DFT results

## NiAuTe (space group F$\bar{4}$3m), lattice parameters set to NiCuTe values
PBEsol results
near-Fermi-level density of states (DOS, window half-width ≈ 0.2 eV): 0.395 states/eV per atom
mean Fermi velocity ⟨v$_F$⟩: 7.825 10⁵ m/s
max. atomic spin moment m$_s$: 0.000 Bohr magnetons

## CsCl-type CoSi (space group Pm-3m), -0.5% uniaxial strain along [001]
PET-OMat-S (machine-learned potential) results
strain energy: 0.008 meV per atom
uniaxial normal stress (compression negative): -0.115 GPa

## MgZr3N (space group Pm-3m)
r²SCAN results
remark: without LO-TO splitting
maximum zone-center phonon frequency (no LO-TO splitting): 518 cm⁻¹

## NbVFe (space group Imma), +2.4% biaxial strain in the (010) plane
PBEsol results
magnetization M: 0.28 μ_B/atom

## Zn$_5$S$_2$SeTe$_2$ (space group Cm), +1% (001) biaxial strain
SevenNet-0 (machine-learned potential) results
lowest zone-center optical phonon frequency (negative if imaginary): 43.85 cm⁻¹

## HfW$_4$Se$_{10}$ (space group P$\bar{3}$m1)
HSE06 results
remark: doubtful: it includes the strain energy of another functional's geometry
heat of formation: -0.47 eV atom⁻¹

## Sc$_2$H$_2$ClBr$_3$ (space group P3m1)
HSE06+D3 results
remark: without LO-TO splitting
maximum zone-center phonon frequency (no LO-TO splitting): 1129 cm⁻¹

## Ba$_4$BiTeSBr (space group I$\bar{4}$m2)
rev-vdW-DF2 results
cell volume per atom: 41.1 Å³ per atom

## ScInSe$_2$O$_6$F$_2$ (space group Pm)
r2SCAN+D3(BJ)-ATM results
remark: doubtful: it includes the strain energy of another functional's geometry
heat of formation: -2.03 eV atom⁻¹

## ZnIn$_2$S$_2$Se$_2$ (space group C2)
TASK results
theoretical lowest direct bandgap: 2.505 eV

## Cd4Hg2Se2TeS3 (space group C2)
SevenNet-0 (machine-learned potential) results
remark: without LO-TO splitting
maximum zone-center phonon frequency (no LO-TO splitting): 237 cm⁻¹

## Y$_2$InCu$_3$O$_6$ (space group C2/m)
PBEsol results
electron band mass: 0.76 mₑ